CoFe₂Zn (#99) / HSE06 / energy of formation -0.07 eV per atom
Ga₄O₄Si (#82) / r2SCAN / density 4.418 g/cm³ / mean distance to the nearest neighbour 1.954 Å / lattice constant a 7.431 Å / lattice constant c 5.049 Å / mean distance from the Si site to its 4 nearest neighbours 2.300 Å